Calculated properties

| Formula | Symmetry | System | Method | Remark | Result |
|---|---|---|---|---|---|
| second transition state in the aqueous cleavage of the Si-Si bond of SiH(OSiH3)(SiH3)-SiH3 (a cluster model of silicon's native oxide) by HF2⁻ with NH4⁺ | - | 3 further explicit waters, etchant at 1 mol/L, its parts already together, associative path; at this point: Si-Si breaks | B3LYP-D4/C-PCM | - | Si-Si distance (bond to the leaving group) 3.113 Å; magnitude of the imaginary frequency 30 cm-1 |
| diamond-cubic Ge | Fd-3m | (F_i–Sn_Ge) defect complex, at the measured lattice, charge +1, C1 but nearly Cs symmetry, local vibrational mode: the 2nd highest of 2 | HSE06 | - | harmonic wavenumber (64-site cell, one k-point) 313 cm-1 |
| aqueous-phase deprotonation reaction [Co(C4H5O6)(H2O)4]²⁺ → [Co(C4H4O6)(H2O)4]⁺ + H⁺ | - | ligand, in any protonation state: L-tartrate | LC-ωPBE-D3(BJ)/SMD//B3LYP-D4 with no outer waters and a literature proton hydration energy | the same calculation in ωB97M-V/SMD missed its lab check; the method's mean absolute error on like measurements is 4.1 log units | pKa at 25 °C -6.5 |
| chlorine-doped ZnTe (F-43m) with a dopant concentration of 2.8×10²⁰ atoms/cm³ (1.56% of the tellurium replaced) | - | periodically repeated neutral impurity, at the pure host's r2SCAN+rVV10 lattice constants, SOC not included | TASK on r²SCAN geometries | the same calculation in HSE06 missed its lab check | computed change in the band gap (undoped host with as many electrons in jellium) -0.006 eV |
| HI(ads) on Ru(0001) at a preadsorbed TMM coverage of 2.9 nm⁻² | - | 1.02 nm² cell, tmm: trimethylenemethane | r²SCAN+rVV10//rev-vdW-DF2 | the same calculation in rev-vdW-DF2 missed its lab check on clean surfaces | adsorption energy (negative if bound) -0.24 eV |
| m-HfO2 | - | (S_O–Ba_Hf) defect complex, energetically preferred configuration in each charge state | DD-r²SCAN | its two charges lie on unlike sites or axes; not checked against measurements | transition level above valence band (0/-2) 3.18 eV; pressure coefficient of the transition level's height above the valence band (0/-2) 9 meV/GPa; pressure coefficient of the transition level's depth below the conduction band (0/-2) -1 meV/GPa |
| α-cristobalite SiO2(101) with 4.9 Q³ silanols/nm² | - | surface O atom (bonded to H and Si, and to Zr of the adsorbate; level with the adsorbate-free surface's top heavy atom) beside the adsorbed product of the step O-Zr(NEtMe)3* + NH3 → O-Zr(NH2)(NEtMe)2* + HNEtMe (earlier: Zr(NEtMe)4 binds at O-H and loses NEtMe as HNEtMe), adsorption density 0.61 nm⁻² | r²SCAN+rVV10 | the product may have lower forms | bond length O-H 0.97 Å; bond length O-Si 1.65 Å; bond length O-Zr (to the adsorbate) 2.56 Å |
| the reaction MoCp2Cl2(g) + H2O2(g) → Mo(s) + 5/3 CpH(g) + 5/3 CO(g) + 1/6 O2(g) + 2 HCl(g) | - | - | optB88-vdW//rev-vdW-DF2 | this method missed its lab check, putting depositions too far uphill | electronic reaction energy 1.13 eV; reaction free energy with each gas at 1 bar (200 °C) -1.92 eV; reaction free energy with each gas at 1 bar (300 °C) -2.47 eV; reaction free energy with each gas at 1 bar (400 °C) -3.01 eV |
| atomic hydrogen on the Si-terminated (011) surface of MnP-type RhSi (lattice axes b < a < c), precovered with 8.2 I atoms per nm² | - | 1.58 nm² surface supercell | rev-vdW-DF2 | - | shortest bond from adsorbate H to surface Rh 1.59 Å |
| post-reaction complex of the ligand exchange VOCl3 + Al(C2H5)3 → VO(C2H5)Cl2 + Al(C2H5)2Cl in the gas phase | - | spin-zero state | ωB97X-D3(BJ) | - | entropy at 298 K and 1 bar relative to the separated reactants -172.2 J/(mol K); O-Al distance (additional bond between the two reactants) 1.99 Å; O-Al Mayer bond order (additional bond between the two reactants) 0.41; total Hirshfeld charge on the first reactant's atoms -0.15 e |
| monoclinic ZrO2 | P2_1/c | (Hf_Zr–Ga_Zr) defect complex, charge 0, spin 1/2, about C1 symmetry, nucleus: Zr with 7 O at 2.03 to 2.28 Å, 2.28 Å from the atom with the most spin | PBEsol on HSE06 geometries | a lower, rearranged state exists; the isotropic part lacks core polarization | axial ⁹¹Zr hyperfine coupling b (A∥ = a + 2b) 0.41 MHz |
| In_4 cluster on a 1T-HfS2 monolayer | - | non-reacted adsorption configuration | rev-vdW-DF2 | the same calculation in r2SCAN+rVV10 missed its lab check; a larger cell may hold a lower, longer shape | energy of the heaped or upright form less the flat-lying form 0.98 eV |